First-principles data

Si(111) terminated with one H per outermost Si atom, etch step (*Si)3SiF + HF(g) → (*Si)2SiF2 + *SiH (HF breaking the Si-Si back bond), 1.15 nm² cell by transition-state theory on ωB97M-V//r2SCAN+rVV10 (remark: r2SCAN+rVV10 missed its lab check on barriers) -> lg(r/s⁻¹) per free surface site at 25 °C, starting from the gas at a pressure of 1 Torr -24.8, lg(r/s⁻¹) per free surface site at 250 °C, starting from the gas at a pressure of 1 Torr -12.9, lg(r/s⁻¹) per free surface site at 600 °C, starting from the gas at a pressure of 1 Torr -6.4, log10 of the rate constant (s⁻¹) from the adsorbed state at 25 °C -19.6, log10 of the rate constant (s⁻¹) from the adsorbed state at 250 °C -6.1
H-covered Si0.75Ge0.25(001)-2×1, strained to the lattice of Si (−1.0%), reaction Si3H8(g) + H* → SiH3* + Si2H6(g) (exchange with a surface group; the molecule's Si atom gives one of its own H atoms to the leaving group, and takes the surface's) at a surface Si atom, 2.36 nm² cell by transition-state theory on r2SCAN+rVV10 (remark: not checked against measurements; one random arrangement of the alloy) -> log rate (base 10, s⁻¹ per free site) with the gas at 1 Torr as the initial state, at 400 °C -10.2, log rate (base 10, s⁻¹ per free site) with the gas at 1 Torr as the initial state, at 600 °C -7.4, log rate (base 10, s⁻¹ per free site) with the gas at 1 Torr as the initial state, at 800 °C -5.6, log rate (base 10, s⁻¹ per free site) with the gas at 1 Torr as the initial state, at 1000 °C -4.4, log10 of the rate constant in s⁻¹ from the adsorbed state at 400 °C -1.2, log10 of the rate constant in s⁻¹ from the adsorbed state at 600 °C 2.1
H-covered 4H-SiC(0001) with bilayer steps, reaction SiCl2(g) + H* → SiHCl2* (insertion in a surface bond) at a surface C atom at a step's edge, 2.62 nm² cell by transition-state theory on ωB97M-V//r2SCAN+rVV10 with a CCSD(T) cluster correction (remark: not checked against measurements) -> log rate (base 10, s⁻¹ per free site) with the gas at 1 Torr as the initial state, at 1100 °C -4.7, log rate (base 10, s⁻¹ per free site) with the gas at 1 Torr as the initial state, at 1350 °C -3.6, log rate (base 10, s⁻¹ per free site) with the gas at 1 Torr as the initial state, at 1600 °C -2.7, log10 of the rate constant in s⁻¹ from the adsorbed state at 1100 °C 4.1, log10 of the rate constant in s⁻¹ from the adsorbed state at 1350 °C 5.4
α-cristobalite SiO2(101) with 4.9 F per nm², etch step (*O)SiF3 + FNO(g) → *ONO + SiF4(g) (FNO breaking the last Si-O back bond; once the site has reacted with 2 HF), 1.63 nm² cell by transition-state theory on r2SCAN+rVV10 (remark: this method missed its lab check on barriers; a lower path may exist) -> log10 of the rate of passage through the TS in s⁻¹ per free site from the gas-phase reactant at 1 Torr and 25 °C -1.4, log10 of the rate of passage through the TS in s⁻¹ per free site from the gas-phase reactant at 1 Torr and 250 °C -0.7, log10 of the rate of passage through the TS in s⁻¹ per free site from the gas-phase reactant at 1 Torr and 600 °C -0.1, log10 of the rate constant in s⁻¹ for reaction from the adsorbed state at 25 °C 1.0, log10 of the rate constant in s⁻¹ for reaction from the adsorbed state at 250 °C 5.2, log10 of the rate constant in s⁻¹ for reaction from the adsorbed state at 600 °C 7.5
clean Ge(111)-(2×2) with adatoms, reaction AsH3(g) → AsH2* + H* (dissociative adsorption; AsH2 goes to the Ge adatom and H to the Ge rest atom) at an adatom and the nearest rest atom (bare Ge and bare Ge), 1.66 nm² cell by transition-state theory on RPBE//r2SCAN+rVV10 (remark: r2SCAN+rVV10 missed its lab check on barriers) -> log rate (base 10, s⁻¹ per free site) with the gas at 1 Torr as the initial state, at 300 °C -2.5, log rate (base 10, s⁻¹ per free site) with the gas at 1 Torr as the initial state, at 400 °C -1.7, log rate (base 10, s⁻¹ per free site) with the gas at 1 Torr as the initial state, at 500 °C -1.1
pristine Pt(111) surface, etch step CH3Cl(g) → CH3 (on 1 Pt) + Cl (on 3 Pt) (CH3Cl breaking its C-Cl bond), 1.07 nm² cell by transition-state theory on rev-vdW-DF2//r2SCAN+rVV10 (remark: not checked against measurements; its electronic state is in doubt) -> lg(r/s⁻¹) per free surface site at 25 °C, starting from the gas at a pressure of 1 Torr -10.4, lg(r/s⁻¹) per free surface site at 250 °C, starting from the gas at a pressure of 1 Torr -4.9, lg(r/s⁻¹) per free surface site at 600 °C, starting from the gas at a pressure of 1 Torr -1.7, log10 of the rate constant (s⁻¹) from the adsorbed state at 25 °C -7.6, log10 of the rate constant (s⁻¹) from the adsorbed state at 250 °C 0.9, log10 of the rate constant (s⁻¹) from the adsorbed state at 600 °C 5.5
fluorinated α-Al$_{2}$O$_{3}$ (0001) surface with an F coverage of 15.3 nm⁻², ligand transfer F* + BCl3 → Cl* + BFCl2, which hands Cl to a top Al atom (originally bonded to 3 O and 3 F; already with 2 Cl in place of as many F), 1.37 nm² cell by transition-state theory on RPBE//r2SCAN+rVV10 (remark: r2SCAN+rVV10 missed its lab check on barriers; a lower path may exist; a surface atom is also pulled from its site; this method's largest rise lies between other states) -> lg(r/s⁻¹) per free surface site at 150 °C, starting from the gas at a pressure of 1 Torr -3.6, lg(r/s⁻¹) per free surface site at 250 °C, starting from the gas at a pressure of 1 Torr -2.1, lg(r/s⁻¹) per free surface site at 350 °C, starting from the gas at a pressure of 1 Torr -1.0
otherwise H-covered Si(001)-2×1, with one As atom in the nearest like top site that isn't bonded to the site, reaction Si2H6(g) → SiH3* + SiH3* (dissociative adsorption) at the two atoms of one dimer (bare Si and bare Si), no H on As, 2.36 nm² cell by transition-state theory on RPBE//r2SCAN+rVV10 (remark: r2SCAN+rVV10 missed its lab check on barriers) -> log rate (base 10, s⁻¹ per free site) with the gas at 1 Torr as the initial state, at 400 °C -3.0, log rate (base 10, s⁻¹ per free site) with the gas at 1 Torr as the initial state, at 600 °C -1.8, log rate (base 10, s⁻¹ per free site) with the gas at 1 Torr as the initial state, at 800 °C -1.0, log rate (base 10, s⁻¹ per free site) with the gas at 1 Torr as the initial state, at 1000 °C -0.4
otherwise H-covered Si0.5Ge0.5(001)-2×1, strained to the lattice of Si (−2.0%), reaction Si2H6(g) → SiH3* + SiH3* (dissociative adsorption) at the two atoms of one dimer (bare Ge and bare Ge), 2.36 nm² cell by transition-state theory on rev-vdW-DF2//r2SCAN+rVV10 (remark: r2SCAN+rVV10 missed its lab check on barriers; one random arrangement of the alloy) -> log rate (base 10, s⁻¹ per free site) with the gas at 1 Torr as the initial state, at 400 °C 0.2, log rate (base 10, s⁻¹ per free site) with the gas at 1 Torr as the initial state, at 600 °C 0.6, log rate (base 10, s⁻¹ per free site) with the gas at 1 Torr as the initial state, at 800 °C 0.8, log rate (base 10, s⁻¹ per free site) with the gas at 1 Torr as the initial state, at 1000 °C 1.0, log10 of the rate constant in s⁻¹ from the adsorbed state at 400 °C 8.0, log10 of the rate constant in s⁻¹ from the adsorbed state at 600 °C 8.8
AlN(0001) (top-layer Al sites: 75% Al-NH$_{2}$, 25% Al-NH$_{3}$), etch step *Al + *NH2 + HI(g) → *Al-I + NH3(g) (HI turning NH2 into NH3), 1.00 nm² cell by transition-state theory on rev-vdW-DF2//r2SCAN+rVV10 (remark: not checked against measurements; a higher saddle may lie on the way; the polar slab has an unscreened field; the products lie above the transition state; the saddle covers only a later part of the step; the saddle may be that of another motion) -> log10 of the rate of passage through the TS in s⁻¹ per free site from the gas-phase reactant at 1 Torr and 25 °C 0.6, log10 of the rate of passage through the TS in s⁻¹ per free site from the gas-phase reactant at 1 Torr and 250 °C 1.2, log10 of the rate of passage through the TS in s⁻¹ per free site from the gas-phase reactant at 1 Torr and 600 °C 1.5, log₁₀ k at 25 °C (barrier crossing from the start of the path, k in s⁻¹) 6.8, log₁₀ k at 250 °C (barrier crossing from the start of the path, k in s⁻¹) 9.5, log₁₀ k at 600 °C (barrier crossing from the start of the path, k in s⁻¹) 11.0
hydroxylated bixbyite In$_{2}$O$_{3}$(111) surface with a bridging OH density of 3.4 nm⁻², reaction O-InMe2* + H2O → O-InMe(OH)* + CH4 (co-reactant's ligand exchange; following O-H* + InMe3 → O-InMe2* + CH4; the grafted In is bonded to one O and one OH of the surface), 1.78 nm² cell by transition-state theory on RPBE//r2SCAN+rVV10 (remark: r2SCAN+rVV10 missed its lab check on barriers; a higher saddle may lie on the way; the barrier may be largely the molecule's release from another site) -> log rate (base 10, s⁻¹ per free site) with the gas at 1 Torr as the initial state, at 200 °C -6.0, log rate (base 10, s⁻¹ per free site) with the gas at 1 Torr as the initial state, at 300 °C -4.6, log rate (base 10, s⁻¹ per free site) with the gas at 1 Torr as the initial state, at 400 °C -3.5, log10 of the rate constant in s⁻¹ from the adsorbed state at 100 °C -2.7, log10 of the rate constant in s⁻¹ from the adsorbed state at 200 °C 0.7, log10 of the rate constant in s⁻¹ from the adsorbed state at 300 °C 2.9
bare amorphous InGaZnO4, etch step CF4(g) → CF3 (on 1 O) + F (on 1 Ga and 1 Zn) (CF4 breaking its C-F bond), 1.16 nm² cell by transition-state theory on rev-vdW-DF2//r2SCAN+rVV10 (remark: not checked against measurements; one patch of a glass that a learned potential made) -> log10 of the rate of passage through the TS in s⁻¹ per free site from the gas-phase reactant at 1 Torr and 25 °C -27.4, log10 of the rate of passage through the TS in s⁻¹ per free site from the gas-phase reactant at 1 Torr and 250 °C -14.6, log10 of the rate of passage through the TS in s⁻¹ per free site from the gas-phase reactant at 1 Torr and 600 °C -7.6, log10 of the rate constant in s⁻¹ for reaction from the adsorbed state at 25 °C -21.3, log10 of the rate constant in s⁻¹ for reaction from the adsorbed state at 250 °C -6.9, log10 of the rate constant in s⁻¹ for reaction from the adsorbed state at 600 °C 0.7
chlorinated monoclinic HfO$_{2}$($\bar{1}$11), with 2.3 terminal Cl and 6.9 bridging Cl per nm², etch step *HfCl2 + HCl(g) → *HfCl2-Cl + H (on 1 O) (HCl splitting its H-Cl bond), at a site where one Hf atom starts bonded to O at 1.98, O at 2.03, O at 2.06, O at 2.17, O at 2.31, Cl at 2.42, Cl at 2.73 Å, 1.31 nm² cell by transition-state theory on ωB97M-V//r2SCAN+rVV10 (remark: not checked against measurements; includes the strain of a crowded layer) -> lg(r/s⁻¹) per free surface site at 25 °C, starting from the gas at a pressure of 1 Torr -32.1, lg(r/s⁻¹) per free surface site at 250 °C, starting from the gas at a pressure of 1 Torr -17.5, lg(r/s⁻¹) per free surface site at 600 °C, starting from the gas at a pressure of 1 Torr -9.6, log10 of the rate constant (s⁻¹) from the adsorbed state at 25 °C -26.9, log10 of the rate constant (s⁻¹) from the adsorbed state at 250 °C -10.6, log10 of the rate constant (s⁻¹) from the adsorbed state at 600 °C -1.9
bare anatase TiO2(101), etch step CH3F(g) → CH3 (on 1 O) + F (on 1 Ti) (CH3F breaking its C-F bond), 1.16 nm² cell by transition-state theory on r2SCAN+rVV10 (remark: not checked against measurements) -> lg(r/s⁻¹) per free surface site at 25 °C, starting from the gas at a pressure of 1 Torr -14.4, lg(r/s⁻¹) per free surface site at 250 °C, starting from the gas at a pressure of 1 Torr -7.6, lg(r/s⁻¹) per free surface site at 600 °C, starting from the gas at a pressure of 1 Torr -3.7, log10 of the rate constant (s⁻¹) from the adsorbed state at 25 °C -14.1, log10 of the rate constant (s⁻¹) from the adsorbed state at 250 °C -3.0, log10 of the rate constant (s⁻¹) from the adsorbed state at 600 °C 3.0
bare monoclinic WO3(001), etch step HF(g) → F (on 1 W) + H (on 1 O) (HF splitting its H-F bond, starting over W and O), 1.08 nm² cell by transition-state theory on RPBE//r2SCAN+rVV10 (remark: not checked against measurements) -> lg(r/s⁻¹) per free surface site at 25 °C, starting from the gas at a pressure of 1 Torr -4.9, lg(r/s⁻¹) per free surface site at 250 °C, starting from the gas at a pressure of 1 Torr -1.9, lg(r/s⁻¹) per free surface site at 600 °C, starting from the gas at a pressure of 1 Torr -0.2
β-Si3N4(10-10) with 4.5 NH2 and 4.5 NH per nm², etch step (*N)3Si(NH2) + H2O(g) → (*N)3Si(OH) + NH3(g) (H2O replacing NH2), 1.32 nm² cell by transition-state theory on rev-vdW-DF2//r2SCAN+rVV10 (remark: r2SCAN+rVV10 missed its lab check on barriers) -> log10 of the rate of passage through the TS in s⁻¹ per free site from the gas-phase reactant at 1 Torr and 25 °C -9.5, log10 of the rate of passage through the TS in s⁻¹ per free site from the gas-phase reactant at 1 Torr and 250 °C -4.7, log10 of the rate of passage through the TS in s⁻¹ per free site from the gas-phase reactant at 1 Torr and 600 °C -2.0, log10 of the rate constant in s⁻¹ for reaction from the adsorbed state at 25 °C -7.8, log10 of the rate constant in s⁻¹ for reaction from the adsorbed state at 250 °C 0.6, log10 of the rate constant in s⁻¹ for reaction from the adsorbed state at 600 °C 5.0